When a substitutional O impurity at the N site (O_N) (site 1 of 3) in SrSi6N8 in Imm2 (1 in 16) is calculated with DFT-PBEsol, the cell parameter a is 7.903 Å, the unit-cell parameter b is 9.203 Å, the unit-cell edge length c is 4.839 Å, the mean dopant–neighbour distance over the 2 closest atoms is 1.680 Å and the relative change in volume per atom is -0.315 %.